First-principles data

AbC BcA-stacked ZrSSe/SnSe2 heterobilayer with ZrSSe on top, ordered Se-Zr-S from the bottom, stacking notation starts at the bottom, capitals mark anions, common in-plane lattice imposed on the layers by optB86b-vdW (remark: not checked against measurements; sensitive to the choice of valence shells) → interlayer sliding energy measured from the AbC AbC registry 19.99 meV per unit cell, perpendicular distance between facing atomic planes of neighbouring layers 3.090 angstrom